Computed values

Hf2ZrGeO8 [I-42m] | r²SCAN | maximum energy harvesting figure of merit e31,f²/ε: 134.2 GPa
K3GdI6 [P21/c] | a symmetry test for piezoelectricity | maximum energy harvesting figure of merit e31,f²/ε: 0.0 GPa | dh: 0.0 pC/N | largest shear component of the piezoelectric tensor dij: 0.0 pC/N | max. thickness-shear k²: 0.0 %